Simulation summary

## bare Mo(110), inhibitor layer of acetone (bound by acetone → C3H5O* + ½ H2), 1.54 nm² cell
rev-vdW-DF2//r²SCAN+rVV10 results
remark: r2SCAN+rVV10 missed its lab check on layers' densities and losses
reaction energy per added molecule (from 0 to 0.7 per nm²): -1.96 eV
reaction energy per added molecule (from 0.7 to 1.3 per nm²): -1.93 eV
reaction energy per added molecule (from 1.3 to 2 per nm²): -1.93 eV
reaction energy per added molecule (from 2 to 2.6 per nm²): -1.94 eV
reaction energy per added molecule (from 2.6 to 3.3 per nm²): -1.60 eV
reaction energy per added molecule (from 3.3 to 3.9 per nm²): -1.39 eV

## amorphous HfO2 with 6.7 OH per nm², inhibitor layer of methoxytrimethylsilane (bound by SiMe3(OMe) + H* → SiC3H9* + CH4O), 1.19 nm² cell
r²SCAN+rVV10 results
remark: this method missed its lab check on layers' densities and losses; one patch of a glass that a learned potential made
reaction energy per added molecule (from 0 to 0.8 per nm²): -0.45 eV
reaction energy per added molecule (from 0.8 to 1.7 per nm²): -0.47 eV
reaction energy per added molecule (from 1.7 to 2.5 per nm²): -0.17 eV
reaction energy per added molecule (from 2.5 to 3.3 per nm²): 0.10 eV